With DFT-r2SCAN, we obtain for Fe3Ga5O12 [P-3m1] a ΔEf of -1.83 eV per atom.
Calculations on tetragonal Mg4Si [I4/mmm] with DFT-r2SCAN yield a net magnetization of 0.00 μB/atom.
With r²SCAN+U, we obtain for trigonal CsCr3O8 [P-3m1] a net magnetization of 0.00 μB/atom.
With r²SCAN+rVV10, we obtain for monoclinic NbCrP3 [C2/m] a cell volume per atom of 15.3 Å3/atom.
With r²SCAN+rVV10, we obtain for trigonal MgGeBi2 [P-3m1] a cell volume per atom of 28.8 Å3/atom.
With DFT-r2SCAN, we obtain for monoclinic Cs5KAsI3 [P2_1] a cell volume per atom of 51.5 Å3/atom.
Calculations on monoclinic La4Al2O9 [P2_1/c] (spin polarisation off) with DFT-r2SCAN yield a mass density of 5.28 g cm⁻³ and a cohesive energy per atom of 6.86 eV per atom.
With DFT-r2SCAN, we obtain for orthorhombic FeRuO4 [P2_12_12] a mass density of 5.97 g cm⁻³, a signed distance to the hull of all other phases (positive above) of -12 meV atom⁻¹ and a cohesive energy per atom of 5.06 eV per atom.
With r²SCAN+U, we obtain for CuMnInO4 [P2/m] a modulus of rigidity of 55 GPa and a Young's modulus of 148 GPa.
With r²SCAN+rVV10, we obtain for hexagonal AcAs [P6_3/mmc] a ΔEf of -1.58 eV per atom.
With DFT-r2SCAN, we obtain for Sr3CaAl2Ru2O12 [P42/nnm] a net magnetization of 0.00 μB/atom.
With DFT-r2SCAN, we obtain for monoclinic CdCo2S3 [Cc] a ΔEf of -0.58 eV per atom.
Calculations on alpha-LaB3O6 with DFT-r2SCAN yield a ΔEf of -2.98 eV per atom.
Calculations on Sc2Mg3Co3 [R-3m] with DFT-r2SCAN yield a cell volume per atom of 17.5 Å3/atom.
Calculations on Fe2RuPdP4 [P63/mmc] with r²SCAN+rVV10 yield a cell volume per atom of 13.2 Å3/atom.
Calculations on tetragonal MgOs2O6 [P4_2/mnm] with DFT-HSE06 yield a computed Eg^dir of 1.55 eV, a mass density of 8.61 g cm⁻³ and a signed distance to the hull of all other phases (positive above) of -95 meV atom⁻¹.
Calculations on orthorhombic BaBiS2F [Pmn2_1] with DFT-r2SCAN yield a r2SCAN high-frequency relative permittivity of 7.18.
Calculations on cubic Li6MgF8 [Fm-3m] with DFT-r2SCAN yield a bulk modulus K of 62 GPa.
Calculations on monoclinic MoPdAg2 [C2/m] with DFT-r2SCAN yield a ΔEf of 0.00 eV per atom.
With DFT-r2SCAN, we obtain for the (10-11) surface of Li2Fe2Ru2O9 [P-3c1] a surface energy σ of 1.22 J/m2.
With DFT-r2SCAN, we obtain for cubic Cs15NaAu16 [Fm-3m] a cell volume per atom of 37.9 Å3/atom.
Calculations on tetragonal FeTiN [P4/nmm] with DFT-r2SCAN yield a computed E_gap of 0.00 eV.
Calculations on tetragonal Nb5Ru4B [I4/mmm] (spin polarisation off) with DFT-r2SCAN yield a cell volume per atom of 15.3 Å3/atom.
With DFT-r2SCAN, we obtain for Ga3AlO3 [P21/c] a net magnetization of 0.00 μB/atom.